Calculated properties

crystal	symmetry	method	absorptance averaged over the solar spectrum in the opaque limit [%]	luminous transmittance of a 10 nm thick film [%]	spectral width of the indefinite-permittivity range [eV]	mean imaginary part of the interband dielectric function from 800 to 2500 nm
KCuZrTeS2	Cmcm	r²SCAN+rVV10	70	48	0.00	1.3